Simulation summary

Compound & Space group & System & expt. & Theory & Remark & Result \\
\hline
Cu7Ge & #187 & - & - & r2SCAN meta-GGA & - & formation energy 0.0 eV per atom \\
Nb2SbO6F & #74 & - & - & r2SCAN+rVV10 & - & volume 14 Å³ per atom \\
Ag16Cd8RhSi7O32 & #1 & - & - & HSE06 hybrid DFT & - & calculated least direct gap 1.36 eV \\
Ti3NbN4 & Pm-3m & - & - & r2SCAN meta-GGA & - & density 6.18 g/cm³; energy above competing phases 61 meV/atom; cohesive energy 6.68 eV/atom; states at Fermi level 0.43 per eV per atom \\
ZnC6O8N2·2H2O & #15 & - & - & r2SCAN+rVV10 & - & formation energy -0.7 eV per atom \\
Ba4GeO & #15 & - & - & r2SCAN meta-GGA & - & bulk modulus 13 GPa \\
Ba3Pt4As4 (114) surface & #71 & - & - & r2SCAN meta-GGA & - & surface energy 0.7 J/m² \\
La2MgNi2 & #127 & - & - & r2SCAN meta-GGA & - & bulk modulus 57 GPa \\
Rh2Ir3 & I4/mmm & (105) surface, slab: large & - & RPBE & - & adsorption energy of S by RPBE -2.043 eV \\
Cd2Sn2Sb3As & C2 & interstitial Zn & - & a hydrogen-like model (on r2SCAN+rVV10's band mass) & a hydrogen-like estimate & defect's donor level, below the conduction-band bottom 0.00 eV; defect's deepest level, from the nearer band edge 0.01 eV \\
Bi2O2(SO3) & P1 & (101) surface & - & r2SCAN meta-GGA & may be polar & surface energy 0.6 J/m² \\
GeAs2Te4 & #166 & - & - & HSE06 hybrid DFT & - & calculated least direct gap 0.72 eV \\
CuAlSeS & #24 & - & - & DD-r2SCANH with spin-orbit coupling & - & excess of the least direct gap over the band gap by DD-r2SCANH 0.00 eV \\
HfGeSe & #129 & - & density 9.8 g/cm³ (tetragonal, X-ray density from lattice parameters) & r2SCAN meta-GGA & - & density 9.71 g/cm³; energy above competing phases -28 meV/atom; cohesive energy 5.30 eV/atom; states at Fermi level 0.11 per eV per atom \\
Ga2Sb2Te5 & #12 & - & - & rev-vdW-DF2 & - & volume 30 Å³ per atom \\
GdCd2Sn & #123 & - & - & r2SCAN meta-GGA & - & volume 24 Å³ per atom \\
MgCd4O5 & I-4 & (110) surface & - & r2SCAN meta-GGA & - & surface energy 1.2 J/m² \\
Sc2ZrN3 & Immm & interstitial Cl & - & r2SCAN meta-GGA & with one N atom pushed out of its site & volume that one added Cl atom takes up 21.6 Å³ \\
Cs4BaI6 (01-12) surface & #167 & - & - & r2SCAN+rVV10 & - & surface energy 0.2 J/m² \\
Rb2CdSiSe4 (110) surface & #121 & - & - & r2SCAN meta-GGA & - & surface energy 0.2 J/m² \\
Ruddlesden–Popper Sr3Ti2O7 & - & Mg(Ti) & - & r2SCAN, against HSE06's band edges & - & defect's deepest level, from the nearer band edge 0.81 eV \\
La2Ni4ZnGe3 & #115 & - & - & r2SCAN meta-GGA & - & root-mean-square Fermi velocity 4.14 10⁵ m/s; plasma frequency along a 4.13 eV; plasma frequency along b 4.13 eV; plasma frequency along c 2.97 eV \\
Rb2LiMoCl6 (111) surface & #225 & - & - & the study of adsorption in HSE06 (starting from r2SCAN's structures) & - & adsorption energy of CO by HSE06 -0.24 eV \\
Cu2Al2TeS3 & #5 & - & - & the study of doping limits (r2SCAN+rVV10, against HSE06's band edges) & - & n-type doping limit below the conduction-band bottom 1.06 eV; p-type doping limit above the valence-band top 0.23 eV; lower doping limit 0.23 eV \\